With r2SCAN+rVV10, we obtain for a Cl atom (bonded to Si; one of 2 alike) of intact adsorbed SiHCl3 on bare AlN(10-10) (coverage 1.08 per nm²) (remark: partly dissociated, with a bond stretched by over 18%; at best metastable, as a reacted form is lower) a bond distance R(Cl–Si) of 2.04 Å and a height along the surface normal, measured from the adsorbate-free slab's topmost heavy atom of 3.0 Å.